Calculations on an O vacancy holding one H (charge 0; with one electron trapped on metals) in Ga₂O₃ in the amorphous phase with HSE06 on r²SCAN geometries (remark: not checked against measurements; a learned potential made the glass; such forms are almost never the stable ones; some sites may ionize in a larger cell) yield a total In, Ga and H hyperfine broadening of the ESR signal (1σ), average of 33 sites of 123.9 mT, a SD of the complete ESR hyperfine pattern from In, Ga and H (minimum of 33 sites) of 41.4 mT, a greatest overall electron spin resonance rms line width due to In, Ga and H hyperfine structure among 33 sites of 200.6 mT and a 1σ spread over 33 sites in the rms width of the full EPR spectrum due to In, Ga and H hyperfine splittings of 44.6 mT. With LAK on r²SCAN geometries, we obtain for a Zn atom (bonded to 4 O; 3.18 Å from the defect) at an O vacancy holding one H (charge +1; as H on metal; the missing O was bonded to 1 In, 1 Ga and 1 Zn; nearest metals Ga at 1.7 Å, In at 2.0 Å, Zn at 3.2 Å, Ga at 3.2 Å and In at 3.7 Å) in amorphous In-Ga-Zn oxide (In:Ga:Zn = 3:2:1) (remark: such values missed their lab check; a learned potential made the glass; includes a lasting rearrangement of the glass) a ⁶⁷Zn C_Q of 24.9 MHz. With LDA, we obtain for anatase TiO2 with 1 Bi for Ti and 1 interstitial H in 16 formula units (lowest arrangement found, stress-free, space group Pm, the ideal anatase cell's axes a ≤ b) (remark: not checked against measurements) a lattice parameter a of 3.736 Å, a cell length b of 3.764 Å, a c of 9.831 Å, a V_f.u. of 34.57 Å^3 and a largest departure of a unit-cell angle from 90° of 0.3 deg. Calculations on H_i in a-In-Al-O (In:Al = 2:1) with r2SCAN (remark: a learned potential made the glass; not checked against measurements) yield a σ of the lowest one-hop proton barrier to another O over sites, charge +1 of 0.22 eV. Calculations on gallium on the silicon site in Ni₂Si (Pnma) with PBEsol on r²SCAN geometries (remark: not checked against measurements) yield a solution energy of Ga relative to bulk Ga and bulk Si of 0.59 eV. Calculations on a Ti atom (in C6H18N3Ti; bonded to 3 N, and to 3 N of the surface) of the adsorbed product of the step N-Ti(NEtMe)3* + NH3 → N-Ti(NH2)(NEtMe)2* + HNEtMe (earlier: Ti(NEtMe)4 binds at N-H and loses NEtMe as HNEtMe) on (111)-oriented TiN with one NH on every N site of the next growth layer (coverage 1.08 per nm²) with r²SCAN ΔSCF on r²SCAN+rVV10 geometries (remark: its lab check passed, but had no case like this; an idealized termination; its calibration, in a metal, may not carry over; the product may have lower forms; less sure for a transition metal in a compound) yield a Ti 2p3/2 binding energy (referenced to the Fermi level, calibrated to one measured line) of 455.82 eV. With ωB97M-V//ωB97X-D3(BJ), we obtain for gas-phase removal of the THF ligand from Pt(CO)₂(thf) to give bare Pt(CO)₂ (thf: tetrahydrofuran) (remark: not checked against measurements) a bond dissociation energy at 0 K of 0.28 eV. Calculations on the reaction O-AlMe2* + H2O2 → O-AlMe(OOH)* + CH4 (co-reactant's ligand exchange; following O-H* + AlMe3 → O-AlMe2* + CH4; the grafted Al is bonded to one O and one OH of the surface) on hydroxylated α-cristobalite SiO₂(101) (single silanols, 4.9 OH/nm²) (1.63 nm² cell) with HSE06-D3(BJ)//r²SCAN+rVV10 with a ωB97M-V cluster correction (remark: r2SCAN+rVV10 missed its lab check on barriers) yield an activation energy from the adsorbed state of 1.01 eV, a ΔE_TS (vs. separated reactants) of 0.25 eV and a backward activation energy from the adsorbed product complex of 1.33 eV. With r²SCAN+rVV10//rev-vdW-DF2, we obtain for the reaction SiF2N(CH3)2* → N(CH3)2* + SiF2* on Si-terminated HfSi(210) (axes b < c < a) (remark: the same calculation in rev-vdW-DF2 missed its lab check) a forward barrier E_a,fwd, referenced to the adsorbed reactant of 0.86 eV. Calculations on the Se_N substitutional at a three-Al-backed N dangling-bond site near the Al₂O₃/Al₀.₂₅Ga₀.₇₅N(0001) interface (1.3 Å into the Al0.25Ga0.75N from interface 2, the N face, (000-1), of Al0.25Ga0.75N against Al2O3) with HSE06 (remark: one site in one model; not checked against measurements) yield a passivation reaction energy (negative if exothermic) exchanging atoms with trigonal Se and N2 molecules (Fermi level at mid-gap of Al0.25Ga0.75N) of -0.33 eV. Calculations on the dissociation of adsorbed Al(CH₃)₂Cl into adsorbed Al(CH₃)₂ and Cl on Al/Sc-terminated Al₃Sc(111) with 5.2 preadsorbed I atoms per nm² (1.16 nm² cell) with harmonic transition-state theory on r²SCAN+rVV10//rev-vdW-DF2 (remark: the same calculation in rev-vdW-DF2 missed its lab check on clean surfaces' barriers; the saddle has no imaginary mode on a rigid slab; any barrier to entering the layer is left out; may be too fast, as any rise to the separated fragments isn't counted) yield a log10 of the reactive uptake coefficient at 300 °C, excluding site blocking by the layer of -1.5. With PBEsol ΔSCF on r²SCAN+rVV10 geometries, we obtain for a C atom (in a molecule with no bond to the surface; bonded to 3 H and Hf) of intact adsorbed Hf(MeCp)2Me(OMe) on NH₂/NH-terminated β-Si₃N₄(0001) with 6.0 NH₂ nm⁻² and 6.0 NH nm⁻² (coverage 0.67 per nm²) (remark: its lab check passed, but had no case like this) a C 1s core-level binding energy (CLBE, from the surface's pre-adsorption vacuum level, aligned to one measured peak) of 287.36 eV. Calculations on the hydrogen–calcium complex (Hᵢ–Ca_Al) in wurtzite AlN (net spin 0 μB at charge 0 and 1 μB at charge -1, in a metastable form at charge -1) with r2SCAN (remark: one charge is never the lowest (negative U); such values missed their lab check) yield a Franck–Condon energy E_FC in final charge state 0, from the ground-state geometry of initial charge state -1 of 3.45 eV. Calculations on the strontium–nitrogen complex (Sr_Zr–N_O) in monoclinic O₂Zr (charge -1, on the O site with 3 Zr at 2.05 to 2.16 Å) with r2SCAN (remark: such values missed their lab check) yield an initial-state O 1s BE shift vs. pristine bulk (one atom, 2.5 Å from defect center) of -0.41 eV, an O 1s E_B(defective) − E_B(pristine), initial state only, single atom, 3rd highest value of 3 kinds of site at 2.7 Å from the defect centre of -0.78 eV, an initial-state O 1s core-level binding energy shift relative to the pristine crystal for an atom 2.7 Å from the defect center (2nd highest value among 3 inequivalent site types at that distance) of 0.15 eV, an initial-state O 1s ΔBE referenced to the defect-free host (1 atom, distance to defect center 2.7 Å, algebraic maximum over 3 nonequivalent sites at that distance) of 1.94 eV, an initial-state O 1s ΔBE referenced to the defect-free host (1 atom, distance to defect center 3.0 Å, algebraic minimum over 2 nonequivalent sites at that distance) of -0.35 eV and an initial-state ΔE_B(O 1s) w.r.t. perfect crystal (one atom at r = 3.0 Å from defect center, higher-valued of 2 site types at this r) of 0.19 eV. Calculations on the reaction Al(C2H5)3Cl* + Cu* → Al(C2H5)2Cl* + Cu(C2H5)* on Al/Cu-terminated θ-CuAl2(101) with harmonic transition-state theory on optB88-vdW//rev-vdW-DF2 (remark: the same calculation in rev-vdW-DF2 missed its lab check on barriers; only an estimate, as no saddle converged) yield a log10 k_fwd (s⁻¹ per site, unit coverages) at 200 °C of 8.2, a log10 k_fwd (s⁻¹ per site, unit coverages) at 300 °C of 8.8, a log10 k_fwd (s⁻¹ per site, unit coverages) at 400 °C of 9.2 and a log10 k_b (s⁻¹ per site, unit coverages) at 300 °C of 4.7. Calculations on the third transition state for hydrolysis of the Si-O bond of SiF₃-OSi(OSiH₃)₃, a cluster model of SiO₂, by water assisted by H₃PO₄ in aqueous solution (3 further explicit waters, etchant at 1 mol/L, associative path; at this point: 2 H transfers) with B3LYP-D4/C-PCM yield a r(Si–O_leaving) of 1.828 Å and a modulus of the imaginary frequency ω_i of 510 1/cm. Calculations on the homogeneous gas reaction in which IrH₂F₄ and BH₃ swap ligands to yield IrH₃F₃ and BH₂F with r²SCAN-D4//ωB97X-D3(BJ) (remark: not checked against measurements; a species has a lower, rearranged form; strong spin-orbit coupling is left out; a species is a high-lying quartet, not what would really form) yield a Δ_rH(298 K) of -96.5 kJ mol⁻¹. Calculations on H₃PO₄ attack on a SiF₃-N(CH₃)SiH₃ cluster representing SiCN with Si–N bond rupture in aqueous medium (3 further explicit waters, etchant at 1 mol/L, associative path) with LC-ωPBE-D3(BJ)/SMD//B3LYP-D4 (remark: this method missed its lab check; rough, as its top isn't a saddle; ωB97M-V's Si-N barriers are far below those from measured etch rates) yield an activation free energy at 25 °C (largest rise from the reactants or any earlier minimum) of 49.7 kJ mol⁻¹ and a decadic logarithm of the Eyring–Polanyi rate per bond in s⁻¹ at 25 °C with etchant at 1 mol dm⁻³ of 4.1. Calculations on a-HfO₂/a-In₂O₃ interface with a nearby oxygen vacancy (0.6 Å into the amorphous In2O3 from interface 1, at a site bonded to 1 Hf + 2 In, Fermi level at the VBM of amorphous In2O3, against O2 molecules) with HISS (remark: one site in one model; not checked against measurements) yield a ΔE_f, charge state +1 of 0.91 eV and a ΔE_f, charge state 0 of 3.36 eV. With PBEsol on r²SCAN geometries, we obtain for interstitial W in Mo3Si (Pm-3n) (remark: not checked against measurements; it pushes an atom of Si off its site) a dissolution energy of W, referenced to bulk W of 7.71 eV. With r²SCAN+rVV10, we obtain for a substrate-free (0001) slab of 4 cation planes cut from hexagonal La₂O₃ (space group P-3m1) (indexed on a 3.9 × 3.9 × 6.1 Å cell, 2×2 cell, with 1 × (3 O replaced by 2 N) on each face per 53 Å² cell) (remark: not checked against measurements; the k-mesh can miss a band edge) an IP (average of both sides) of 4.12 eV, a χ (mean of both faces) of 2.16 eV and a theoretical E_g (counting any surface states) of 1.96 eV. With transition-state theory with Eckart tunneling on ωB97M-V//ωB97X-D3(BJ), we obtain for the gas-phase addition pathway from CrO₂Cl₂ + NH₃ to Cr(NH₂O)(OH)Cl₂ (remark: not checked against measurements; spin-contaminated; part of the path wasn't followed, so the barrier may be higher; one step's saddle wasn't found in DFT; needs a change of spin, so may be far slower; may be far slower at low pressure) a log10 P_rxn (per collision, singlet channel, T = 100 °C, high-pressure limit) of -14.3, a log10 P_rxn (per collision, singlet channel, T = 200 °C, high-pressure limit) of -12.1, a log10 P_rxn (per collision, singlet channel, T = 300 °C, high-pressure limit) of -10.7 and a log10 P_rxn (per collision, singlet channel, T = 400 °C, high-pressure limit) of -9.6. With HSE06, we obtain for substitutional Ta on the S site in freestanding 2H-MoS₂ monolayer (remark: such sites, shapes and spins missed their lab check) a distance from Ta to the nearest S atom, charge state q = -1 of 2.48 Å and a Bader charge on Ta (q = -1) of 1.03 e. Calculations on the hydrogen–vacancy complex (Hᵢ–V_Si) in 4H-CSi (P6₃mc) (on the hexagonal site of Si, net spin 2 μB at charge -1 and 1 μB at charge -2, in a metastable form at charge -2) with HSE06 (remark: the spin is unsure; such values missed their lab check) yield an emission linewidth at 0 K for hole capture by the -2 charge state of 0.37 eV. With HSE06 + transition-state theory with r²SCAN prefactors, we obtain for vacant O site in amorphous In–Ga–Sn oxide (In:Ga:Sn = 1:1:1) (mean over sites) (remark: a learned potential made the glass; not checked against measurements) a log10 of the vacancy hop rate (s⁻¹), lowest-barrier hop, charge state +2, 100 °C of 2.5, a log10 of the vacancy hop rate (s⁻¹), lowest-barrier hop, charge state +2, 250 °C of 5.5 and a log10 of the vacancy hop rate (s⁻¹), lowest-barrier hop, charge state +2, 400 °C of 7.2. Calculations on C-for-Si substitutional defect at the coincidence heterointerface between C54 TiSi₂(001) and bcc Ta(110) (one solute atom per 1.18 nm², matched at 6:15 surface cells, rotated by 10.7°, Ta strained by 1.6% and 0.2%, with a the shortest axis and c the longest) with PBEsol (remark: the same calculation in r2SCAN missed its lab check; an idealized interface, with no sites tried inside the Ta; a lower, rearranged form isn't counted; the conductor would break within itself first) yield a Rice-Wang embrittlement energy per solute atom, signed negative for embrittlers and positive for cohesion enhancers, solute ending up on the TiSi₂ fracture surface of -0.66 eV. With r²SCAN molecular dynamics, we obtain for the recoil ejection of MgF4 from the surface of (100) surface of MgO, initially bare, where 11.4 O per nm² are each replaced by 2 F (kick along the outward normal to the group MgF4 as a whole with ligands that it shared with its neighbours, which has 1 Mg-F and 7 F-Mg bonds to the surface and whose Mg lies 0.45 Å below the highest atom, 1.41 nm² cell at 0 K, one trajectory after a recoil of 23.88 eV) (remark: the fragment may still share charge with the slab where its flight was stopped) a restoring force on MgF₄ at 70.64 fs of 2.21 eV/Å and a restoring force on MgF₄ at 83.99 fs of 1.33 eV/Å. With HSE06 ΔSCF on r²SCAN geometries, we obtain for an In atom (neighbours O at 2.01, 2.15, 2.35, 2.36 and 2.50 Å; H at 1.76 Å; nearest metal Zn at 3.07 Å; 1.76 Å from the defect) at an O vacancy holding one H (charge -1; as H on metal; the missing O was bonded to 3 In and 1 Zn; nearest metals In at 1.9 Å, In at 2.1 Å, In at 2.6 Å, Zn at 2.7 Å and In at 2.9 Å) in amorphous indium-zinc oxide (2:1 In:Zn) (remark: not checked against measurements; a learned potential made the glass; it may ionize in a larger cell; metals trap two of the electrons, and in HSE06 such forms are almost never as stable as charge +1; without the cell's charged background, about 0.2 eV higher per unit of positive charge) an E_B(In 3d) − ⟨E_B(In 3d, defect-free film)⟩ of -0.27 eV. Calculations on the etch step (*Ge)2(*SiH)Ge• + SF6(g) → (*Ge)2(*SiH)GeF + SF5(g) (the dangling bond taking F from SF6) on Si₀.₅Ge₀.₅(100)-2×1 with one H saturating the dangling bond of each dimer atom (1.22 nm² cell) with rev-vdW-DF2//r²SCAN+rVV10 (remark: not checked against measurements; one random arrangement of the alloy) yield an adsorption energy E_ads before reaction (negative = exothermic) of -0.22 eV, a reaction energy ΔE_r (free reactants → free products) of -0.71 eV, a reaction energy from separated reactants to adsorbed products of -1.10 eV and an E_des of the gaseous product of 0.39 eV. Calculations on a surface Si atom (bonded to 3 Co and 2 Si, and to Cl of the adsorbate; 0.1 Å below the adsorbate-free surface's top heavy atom; one of 2 alike) beside intact adsorbed WOCl4 on Si-terminated bare CoSi₂(111) surface (outermost trilayer Si-Co-Si) (coverage 0.91 per nm²) with RPBE ΔSCF on r²SCAN+rVV10 geometries (remark: its lab check passed, but had no case like this; partly dissociated, with a bond stretched by over 18%; at best metastable, as a reacted form is lower) yield a Si 2p3/2 binding energy (referenced to the Fermi level, calibrated to one measured line) of 99.45 eV and a Si 2p3/2 core-level shift with respect to the substrate line of -0.04 eV. Calculations on the gas-phase reaction SiH₃N(CH₃)₂ + (CH₃)₃CNH₂ → SiH₃NHC(CH₃)₃ + HN(CH₃)₂ with ωB97M-V//ωB97X-D3(BJ) (remark: this method missed its lab check on activation energies) yield an enthalpy of the singlet transition state relative to the separated reactants at 298 K of 102.7 kJ mol⁻¹. With r²SCAN on HSE06 geometries, we obtain for Mg on Hf's site next to Nb on Hf's site in monoclinic HfO2 (P21/c) (charge 0, spin 1/2, about C1 symmetry, nucleus: Hf with 7 O at 2.03 to 2.23 Å, 2.17 Å from the atom with the most spin) (remark: this charge is never the stable one) a spin density integrated over the atom's Voronoi cell of -0.013 electrons.